formula, case, functional, singlet-to-triplet electronic energy change [eV]
gaseous PdCpH, name: (cyclopentadienyl)hydridopalladium, r2SCAN-D4//ωB97X-D3(BJ), 0.28